We ran DFT-r2SCAN on Cu4Zn3Ga2 in R-3m and found that its 4p-projected electron count per Ga site in the occupied bands is 2.6 and its EF-referenced center of mass of the occupied Ga 4p partial DOS is -3.77 eV.
We ran DFT-HSE06 on C20H40CuN6O8 in P-1 and found that its maximum absolute local magnetic moment on Cu (atomic-sphere integration) is 0.71 μ_B.